r²SCAN+rVV10 gives a C atom (bonded to 3 H and B, and to Ti of the surface; one of 2 alike) of intact adsorbed BMe3 on bare TiN (100) substrate (surface coverage 0.86 nm⁻²) a shortest C–H bond length of 1.09 Å, a longest C–H bond of 1.10 Å, an internuclear distance of the carbon-boron bond of 1.67 Å, a bond length between adsorbate C and surface Ti of 2.46 Å and a height z (z = 0 at the top heavy atom of the adsorbate-free surface) of 2.3 Å. r²SCAN+rVV10 gives a C atom (in C2H5Zn; bonded to 3 H and C) of the adsorbed product of the step ZnEt2 → ZnEt* + Et* on adsorbate-free Cu(100) (surface coverage 0.99 nm⁻²) (remark: the product may have lower forms) a shortest C–H bond length of 1.09 Å, a longest C–H bond of 1.10 Å, a bonded C–C distance of 1.53 Å and a height z (z = 0 at the top heavy atom of the adsorbate-free surface) of 3.9 Å. r²SCAN+rVV10 predicts that a C atom (bonded to 3 H and In, and to Zr of the surface) of intact adsorbed InMe3 on hydroxylated monoclinic ZrO2(-111), with 4.5 bridging OH per nm² (coverage 0.75 per nm²) (remark: a bond of the surface opens) has a shortest C–H bond length of 1.09 Å, a longest C–H bond of 1.10 Å, an internuclear distance of the carbon-indium bond of 2.26 Å, a bond length between adsorbate C and surface Zr of 2.79 Å and a height z (z = 0 at the top heavy atom of the adsorbate-free surface) of 1.5 Å. r²SCAN+rVV10 predicts that a C atom (in a molecule with no bond to the surface; bonded to 3 H and C; one of 6 alike) of intact adsorbed Ir(acac)3 on hydroxylated α-Al₂O₃(0001) slab carrying 15.3 bridging OH groups per square nanometer of surface (surface coverage 0.73 nm⁻²) has a shortest C–H bond length of 1.09 Å, a longest C–H bond of 1.10 Å, a bonded C–C distance of 1.50 Å and a height z (z = 0 at the top heavy atom of the adsorbate-free surface) of 3.0 Å. r²SCAN+rVV10 predicts that a C atom (bonded to 2 H, N and C; C-N 1.40 Å, C-C 1.52 Å; one of 3 alike) of intact adsorbed Hf(NEt2)4 on Ru(0001), with a quarter layer of O in hcp hollows (2×2) (coverage 0.57 per nm²) has a shortest C–H bond length of 1.10 Å, a longest C–H bond of 1.20 Å and a height z (z = 0 at the top heavy atom of the adsorbate-free surface) of 1.7 Å. r²SCAN+rVV10 gives a C atom (in C6H18N3Sn; bonded to 3 H and N; one of 6 alike) of the adsorbed product of the step Ge-H* + Sn(NMe2)4 → Ge-Sn(NMe2)3* + HNMe2 on Ge(100)-(2×1), with one H on each dimer atom (coverage 0.78 per nm²) (remark: the product may have lower forms) a shortest C–H bond length of 1.09 Å, a longest C–H bond of 1.10 Å, an internuclear distance of the carbon-nitrogen bond of 1.45 Å and a height z (z = 0 at the top heavy atom of the adsorbate-free surface) of 3.9 Å. r²SCAN+rVV10 gives a C atom (in C4H12N2Ti; bonded to 3 H and N; one of 4 alike) of the adsorbed product of the step Ti(NMe2)3* → Ti(NMe2)2* + NMe2* (earlier: Ti(NMe2)4 dissociates at its bond to NMe2) on adsorbate-free Ir(111) (surface coverage 0.98 nm⁻²) (remark: the product may have lower forms) a shortest C–H bond length of 1.09 Å, a longest C–H bond of 1.10 Å, an internuclear distance of the carbon-nitrogen bond of 1.46 Å and a height z (z = 0 at the top heavy atom of the adsorbate-free surface) of 3.0 Å. r²SCAN+rVV10 predicts that a C atom (bonded to 2 H and 2 C; C-C 1.51 to 1.52 Å) of intact adsorbed BuNH2 on bare W(110) (coverage 0.88 per nm²) has a shortest C–H bond length of 1.10 Å, a longest C–H bond of 1.11 Å and a height z (z = 0 at the top heavy atom of the adsorbate-free surface) of 3.3 Å. r²SCAN+rVV10 predicts that a C atom (in C4H10Al; bonded to 3 H and C; 1.5 Å above the adsorbate-free surface's top heavy atom) of reacted AlEt3 (split into C4H10Al (on O) and C2H5 (on Zn)) on hydroxylated wurtzite ZnO(0001) (5.6 bridging OH/nm²) (surface coverage 0.92 nm⁻²) (remark: the slab has an unscreened polarization field; other products may be lower) has a shortest C–H bond length of 1.09 Å, a longest C–H bond of 1.10 Å and a bonded C–C distance of 1.54 Å. r²SCAN+rVV10 gives a C atom (bonded to 2 H, C and Zn, and to Hf of the surface) of intact adsorbed ZnEt2 on bare monoclinic HfO2(001) (coverage 0.95 per nm²) (remark: the surface is metastable, as it has a lower form) a shortest C–H bond length of 1.09 Å, a longest C–H bond of 1.10 Å, a bonded C–C distance of 1.54 Å, an internuclear distance of the carbon-zinc bond of 2.14 Å, a bond length between adsorbate C and surface Hf of 2.45 Å and a height z (z = 0 at the top heavy atom of the adsorbate-free surface) of 1.4 Å. r²SCAN+rVV10 gives a C atom (in a molecule with no bond to the surface; bonded to 3 H and N; one of 6 alike) of intact adsorbed SiH(NMe2)3 on low-cristobalite SiO₂ (101) facet carrying trimethylsilyloxy groups at 2.4/nm² and OH at 2.4/nm² (surface coverage 0.61 nm⁻²) (remark: one of several forms of this termination) a shortest C–H bond length of 1.09 Å, a longest C–H bond of 1.10 Å, an internuclear distance of the carbon-nitrogen bond of 1.47 Å and a height z (z = 0 at the top heavy atom of the adsorbate-free surface) of -1.3 Å. r²SCAN+rVV10 predicts that a C atom (bonded to 3 H and O; one of 4 alike) of intact adsorbed Ti(OMe)4 on Si(100)-(2×1) with one OH and one H coadsorbed on each dimer in a non-alternating arrangement along the row (surface coverage 0.85 nm⁻²) (remark: the surface is metastable, as it has a lower form; at best metastable, as a reacted form is lower) has a shortest C–H bond length of 1.09 Å, a longest C–H bond of 1.10 Å, an internuclear distance of the carbon-oxygen bond of 1.40 Å and a height z (z = 0 at the top heavy atom of the adsorbate-free surface) of 3.8 Å. r²SCAN+rVV10 gives a C atom (in C4H12NSi; bonded to 2 H, N and C; one of 2 alike) of the adsorbed product of the step O-H* + SiH2(NEt2)2 → O-SiH2(NEt2)* + HNEt2 on hydroxylated anatase TiO2(001), with 4.7 terminal OH per nm² (coverage 0.78 per nm²) (remark: the real surface's full reconstruction is left out; the product may have lower forms) a shortest C–H bond length of 1.09 Å, a longest C–H bond of 1.10 Å, an internuclear distance of the carbon-nitrogen bond of 1.46 Å, a bonded C–C distance of 1.52 Å and a height z (z = 0 at the top heavy atom of the adsorbate-free surface) of 1.8 Å. r²SCAN+rVV10 predicts that a C atom (in C4H13N2OZr; bonded to 3 H and N; one of 4 alike) of the adsorbed product of the step O-Zr(NMe2)3* + H2O → O-Zr(NMe2)2(OH)* + HNMe2 (earlier: Zr(NMe2)4 binds at O-H and loses NMe2 as HNMe2) on amorphous InGaZnO₄ with 6.9 OH groups/nm² (surface coverage 0.86 nm⁻²) (remark: one small patch, and a learned potential made the glass; the surface is metastable, as it has a lower form; the product may have lower forms) has a shortest C–H bond length of 1.09 Å, a longest C–H bond of 1.10 Å, an internuclear distance of the carbon-nitrogen bond of 1.45 Å and a height z (z = 0 at the top heavy atom of the adsorbate-free surface) of 2.8 Å. r²SCAN+rVV10 gives a C atom (bonded to 3 H and C; 2.5 Å above the adsorbate-free surface's top heavy atom) of intact adsorbed AlEt3 on bare AlN(10-10) (coverage 1.08 per nm²) (remark: partly dissociated, with a bond stretched by over 18%; at best metastable, as a reacted form is lower) a shortest C–H bond length of 1.09 Å, a longest C–H bond of 1.10 Å and a bonded C–C distance of 1.54 Å. r²SCAN+rVV10 predicts that a C atom (in C4H10O3P; bonded to 2 H, C and P) of reacted BuPO3H2 (split into C4H10O3P (on Mo) and H (on O)) on Mo(110)-(2×1) with 0.5 ML of O in threefold hollow sites (surface coverage 0.55 nm⁻²) (remark: other products may be lower) has a shortest C–H bond length of 1.09 Å, a longest C–H bond of 1.10 Å, a bonded C–C distance of 1.53 Å, an internuclear distance of the carbon-phosphorus bond of 1.77 Å and a height z (z = 0 at the top heavy atom of the adsorbate-free surface) of 2.8 Å.